Calculated properties

When Ti2O(PO4)2 [C2/m] is calculated with r2SCAN meta-GGA, the density is 3.36 g/cm³, the energy above competing phases is -5 meV/atom and the cohesive energy is 6.05 eV/atom.
We ran r2SCAN meta-GGA on SiAsN3 [P21] and found that its density is 3.89 g/cm³, its energy above competing phases is 373 meV/atom and its cohesive energy is 4.61 eV/atom.
When LiPt [P-6m2] is calculated with r2SCAN meta-GGA, the density is 12.34 g/cm³, the energy above competing phases is -72 meV/atom, the cohesive energy is 4.27 eV/atom and the states at Fermi level is 0.28 per eV per atom.
We ran r2SCAN meta-GGA on PtP3 [Im-3] and found that its density is 7.08 g/cm³, its energy above competing phases is 154 meV/atom, its cohesive energy is 4.40 eV/atom and its states at Fermi level is 0.46 per eV per atom.
We ran DFT (PBEsol) on Sc4Zn [I4/mmm] and found that its density is 3.78 g/cm³, its energy above competing phases is 48 meV/atom and its states at Fermi level is 1.57 per eV per atom.
We ran r2SCAN meta-GGA on Ge2TeS [P21/m] and found that its density is 5.01 g/cm³, its energy above competing phases is 106 meV/atom and its cohesive energy is 3.32 eV/atom.
We ran r2SCAN+rVV10 on Rb2HgAsBr6 [Fm-3m] and found that its density is 4.64 g/cm³, its energy above competing phases is 78 meV/atom, its cohesive energy is 2.49 eV/atom and its states at Fermi level is 0.19 per eV per atom.
When La2MgIn8 [P4/mmm] is calculated with r2SCAN meta-GGA, the density is 6.84 g/cm³, the energy above competing phases is 25 meV/atom, the cohesive energy is 3.05 eV/atom and the states at Fermi level is 0.42 per eV per atom.